First-principles data

[HSE06] Sc2Ag3Ga2 (space group C2/m), Zn substituting for Ga, 1 in 8: electronic density of states near the Fermi level (within about 0.4 eV) = 0.448 states/eV per atom
[r2SCAN] ScPt5P (space group P4/mmm, no. 123): electronic density of states near the Fermi level (within about 0.4 eV) = 0.214 states/eV per atom
[LDA] Ni5Cu3In4 (space group P3m1, no. 156), Au-on-Cu substitution (next to 5 In and 9 Ni), 1 out of 9: electronic density of states near the Fermi level (within about 0.4 eV) = 0.570 states/eV per atom
[optB86b-vdW] Sc4Rh2Ga (space group R-3m, no. 166): electronic density of states near the Fermi level (within about 0.4 eV) = 0.660 states/eV per atom
[r²SCAN-L] W2TiMoS8 (space group Pmm2, no. 25), neutral S-site vacancy (next to 1 Mo and 2 W), 24 atoms per supercell: electronic density of states near the Fermi level (within about 0.4 eV) = 0.335 states/eV per atom
[TASK] Ta4MoSSe9 (space group R3m), neutral S-on-Se antisite (site 1 of 9), 45-atom cell: electronic density of states near the Fermi level (within about 0.4 eV) = 0.489 states/eV per atom
[rVV10] ordered Hf0.8Ti0.2Se2 (space group P-3m1, no. 164), neutral Se-site vacancy (site 5 of 5), 45 atoms per supercell: electronic density of states near the Fermi level (within about 0.4 eV) = 0.343 states/eV per atom
[HSE06] SnGe11 (space group R3), neutral Ge-on-Sn antisite, 48-atom cell: electronic density of states near the Fermi level (within about 0.4 eV) = 0.016 states/eV per atom
[N12] BaNiSiGe (space group Pm, no. 6): electronic density of states near the Fermi level (within about 0.4 eV) = 0.608 states/eV per atom
[HSE06] Lu5Ge3C (space group P63/mcm), neutral C vacancy, 36-atom cell: electronic density of states near the Fermi level (within about 0.4 eV) = 0.213 states/eV per atom
[r2SCAN] Ba2Pt6AlP (space group R-3m, no. 166), neutral native Ba interstitial, 30 atoms per supercell: electronic density of states near the Fermi level (within about 0.4 eV) = 0.305 states/eV per atom
[r2SCAN] Zr2TiPdTe8 (space group Pm, no. 6): electronic density of states near the Fermi level (within about 0.4 eV) = 0.433 states/eV per atom
[r2SCAN] Nb2GaC MAX phase, Si-on-Ga substitution, 1 out of 8: electronic density of states near the Fermi level (within about 0.4 eV) = 0.393 states/eV per atom
[LDA] YbGd2In3 (space group P-3m1, no. 164): electronic density of states near the Fermi level (within about 0.4 eV) = 2.937 states/eV per atom, spin polarisation in the vicinity of the Fermi level = -34.69 %, maximum site-projected spin moment = 6.961 Bohr magnetons
[HSE06] Ca2PtAuN (space group P4/mmm, no. 123), neutral Pt-site vacancy, 30 atoms per supercell: electronic density of states near the Fermi level (within about 0.4 eV) = 0.366 states/eV per atom
[rMS-RPBEl] La2Te5 (space group Cmcm, no. 63), neutral Te-site vacancy (site 2 of 5), 28 atoms per supercell: electronic density of states near the Fermi level (within about 0.4 eV) = 0.291 states/eV per atom
[r²SCAN-L] Mg14AlSn (space group Amm2) (remark: doubtful): electronic density of states near the Fermi level (within about 0.4 eV) = 0.382 states/eV per atom
[PBEsol] Sr2NiSi3 (space group Pmm2, no. 25), Cu-on-Ni substitution, 1 out of 4: electronic density of states near the Fermi level (within about 0.4 eV) = 0.408 states/eV per atom
[LDA] MoCu3Se4 (space group P-43m, no. 215), S-on-Se substitution, 1 out of 16: electronic density of states near the Fermi level (within about 0.4 eV) = 0.771 states/eV per atom
[r²SCAN+D3(BJ)] In3Te4 (space group R-3m, no. 166): electronic density of states near the Fermi level (within about 0.4 eV) = 0.221 states/eV per atom
[HSEsol] NbMo3S7Se (space group Pm, no. 6) (remark: doubtful): electronic density of states near the Fermi level (within about 0.4 eV) = 0.187 states/eV per atom
[LDA] nickeline (NiAs) (space group P63/mmc), neutral As vacancy, 32-atom cell: electronic density of states near the Fermi level (within about 0.4 eV) = 0.603 states/eV per atom
[N12] Ti2VPd (space group Ama2, no. 40): electronic density of states near the Fermi level (within about 0.4 eV) = 1.198 states/eV per atom
[BLYP] Ni2Cu4Al9 (space group P-3m1, no. 164), neutral antisite Al on the Cu sublattice (next to 8 Al and 3 Cu), 45 atoms per supercell: electronic density of states near the Fermi level (within about 0.4 eV) = 0.275 states/eV per atom